First-principles data

compound, system, method, remark, mass-weighted displacement ΔQ between the charge states (+2/+1) [amu^½ Å], largest displacement of an atom between the charge states (+2/+1) [Å]
monoclinic hafnium(IV) oxide, "pair made of a lanthanum dopant on a hafnium site and hydrogen at an interstitial site, net spin 2 μB at charge +2 and 1 μB at charge +1", DD-r2SCAN, the same atoms are lower as another defect, 3.51, 0.16